First-principles data

crystal; case; theory; remark; Franck–Condon (vertical) transition level from charge -1 to -2, above Ev of a-ZrO2 [eV]; Franck-Condon shift in the final state of the -1 → -2 charge transition [eV]; Franck–Condon (vertical) transition level from charge -2 to -1, above Ev of a-ZrO2 [eV]; Franck-Condon shift in the final state of the -2 → -1 charge transition [eV]; 1D configuration coordinate offset ΔQ, charge states -1/-2 [amu^½ Å]
O_i near the a-ZrO2/a-Al2O3 interface; depth 0.2 Å in a-Al2O3 from interface 2, q = 0: 1 Al, 1 O and 2 Zr neighbours, q = -2: 1 Al and 2 Zr neighbours; HSE06; "one site in one model; a metastable level; not converged with the cell's size; this method missed its lab check; includes rebonding"; 3.79; 2.03; 0.11; 1.65; 9.5